{"compound": "tetragonal Ta2VO6", "space_group": "P42/mnm, tetragonal", "system": "antimony at the tantalum position, 1-in-8 replacement", "method": "r²SCAN", "remark": "not the ground state", "lattice constant a [Å]": 4.755, "lattice constant c [Å]": 9.268, "mean distance from the doped site to its 6 nearest neighbours [Å]": 2.207, "change in volume per atom [%]": 0.996}
{"compound": "ilmenite CoTiO3", "system": "(0001) facet, 18.4 Å slab", "method": "r²SCAN", "work function [eV]": 4.58}
{"compound": "TiCoSn", "space_group": "Pnma", "system": "(100) surface, 12.4 Å film", "method": "PBEsol", "density of states within about 0.2 eV of the Fermi level [states/eV per atom]": 0.657}
{"compound": "cubic IrPt7", "space_group": "Fm-3m, cubic", "system": "neutral missing platinum atom (next to 12 Pt), supercell size: 32 atoms", "method": "PBEsol", "density of states within about 0.4 eV of the Fermi level [states/eV per atom]": 1.455}
{"compound": "rhombohedral Sc7NiCl12", "space_group": "R-3, rhombohedral", "system": "calcium at the scandium position (next to 6 Cl), 1-in-14 replacement", "method": "r2SCAN+rVV10", "net spin moment of the cell [μB]": 1, "largest spin moment on one atom [μB]": 0.545}
{"compound": "orthorhombic TaPt2Pd", "space_group": "Pmmn, orthorhombic", "system": "tungsten at the tantalum position, 1-in-8 replacement", "method": "r²SCAN", "lattice constant a [Å]": 4.572, "lattice constant b [Å]": 5.544, "lattice constant c [Å]": 4.855, "mean distance from the doped site to its 12 nearest neighbours [Å]": 2.774, "change in volume per atom [%]": -0.329}
{"compound": "trigonal H2P2ZrO6", "space_group": "P-3, trigonal", "system": "two-dimensional crystal, thickness 1 layer", "method": "rVV10", "hole mass (harmonic mean over directions) [m_e]": 6.080}
{"compound": "orthorhombic LiTlSSe", "space_group": "I212121, orthorhombic", "method": "PBEsol", "bulk modulus [GPa]": 33}
{"compound": "Ca2B2SiO7", "space_group": "P-421m", "system": "(100) surface, 10.6 Å film", "method": "optB88-vdW", "remark": "doubtful: it includes the strain energy of another functional's geometry", "surface energy [J/m²]": 1.10}
{"compound": "tetragonal Bi2O2Te", "space_group": "I4/mmm, tetragonal", "system": "magnesium at the bismuth position, 25% Mg doping", "method": "PBEsol", "density of states within about 0.4 eV of the Fermi level [states/eV per atom]": 0.230}
{"compound": "pyrite-type PtN2", "system": "vanadium at the platinum position, 1-in-8 replacement", "method": "r²SCAN", "remark": "doubtful: the moment doesn't fit the electron count, so bands are partly filled on this k-mesh", "net spin moment of the cell [μB]": 1.281, "largest spin moment on one atom [μB]": 1.559}
{"compound": "tetragonal VHfTaC3", "space_group": "I4mm, tetragonal", "system": "(110) facet, 6.6 Å slab", "method": "HSE06", "work function [eV]": 3.40}
{"compound": "Heusler ScNi2In", "system": "niobium at the scandium position, 12.5% Nb doping", "method": "PBEsol", "density of states within about 0.4 eV of the Fermi level [states/eV per atom]": 0.684}
{"compound": "half-Heusler LiGaSi", "system": "(110) facet, 10.3 Å slab", "method": "HISS", "remark": "doubtful: it includes the strain energy of another functional's geometry", "surface energy [J/m²]": 1.18}
{"compound": "monoclinic Sr2Ca2SiGe3N4", "space_group": "Pm, monoclinic", "method": "HSE06", "calculated band gap [eV]": 0.00}
{"compound": "monoclinic Ag2PbBr4", "space_group": "C2/m, monoclinic", "system": "(110) facet, 4.2 Å slab", "method": "HSE03", "remark": "doubtful: it includes the strain energy of another functional's geometry", "surface energy [J/m²]": 0.17}